Simulation summary

| Compound | Symmetry | Method | High-frequency dielectric constant ε∞ in the independent-particle approximation | Abbe coefficient | Spread of the absorption onset energy E_onset between polarisations [eV] | α(589 nm) [per μm] |
|---|---|---|---|---|---|---|
| SbPO4 | P21/m | r2SCAN+rVV10 with independent particles and HSE06's gap | 3.45 | 37.5 | 0.09 | 0.00 |